| compound | symmetry | system | functional | remark | result |
|---|---|---|---|---|---|
| elpasolite BiBr₆Cs₂Na | - | (331) surface plane | r2SCAN+rVV10 | - | surface energy γ 0.3 J/m² |
| Ba₂GeP₂ | P2₁/c | - | Boltzmann equation in r2SCAN+rVV10 | - | coherence fraction κ_C/(κ_P + κ_C) at room temperature from r2SCAN BTE calculations 5.17 %; ratio of maximum to minimum directional lattice thermal conductivity at room temperature from the Boltzmann transport equation with the r2SCAN functional 1.12; κ_lat along the lowest-conductivity axis (T = 300 K, BTE, r²SCAN) 2.15 W m⁻¹ K⁻¹; r2SCAN BTE mode-averaged phonon linewidth normalized by frequency at room temperature 1.63 %; direction-averaged lattice contribution to the thermal conductivity at room temperature from Boltzmann transport theory at the r2SCAN level 2.27 W m⁻¹ K⁻¹ |
| AlCuSm | P6̄2m | - | GGA-PBEsol | 4f moments left out | magnetic moment 0.0 μB/atom |
| FeMn₅ | Cmmm | (011) surface plane | r²SCAN | - | surface energy γ 2.1 J/m² |
| RuZr₃ | Cmcm | - | r²SCAN | - | ρ 7.41 g/cm³; energy above the convex hull of competing phases 78 meV per atom; cohesive energy 6.12 eV per atom; DOS at the Fermi level 1.15 per eV per atom |
| Cr₃Mg₂S₈Sc | R3̄m | - | r²SCAN | - | phonon mean free path at which the normalized cumulative κ_L reaches 0.5 (BTE with r2SCAN, T = 300 K) 149.4 nm; relative weight of four-phonon processes in the scattering of heat-conducting phonons at room temperature (r2SCAN Boltzmann transport) 4.8 % |
| Ca2Pt7InP3 | I-4m2 | - | r²SCAN | - | phonon-limited resistivity at room temperature along the most conductive direction (r2SCAN) 52.44 uOhm cm |
| S₂Te₂Y₃ | C2/m | - | G0W0 from r2SCAN | - | τ_e at 2 eV (G₀W₀) 3.6 fs; inelastic mean free path (IMFP) of 2 eV electrons from G₀W₀ 1.2 nm; inelastic mean free path (IMFP) of 5 eV electrons from G₀W₀ 0.7 nm; G0W0 hole lifetime at 2 eV 15.0 fs; hole λ_inel (2 eV, G₀W₀) 4.0 nm |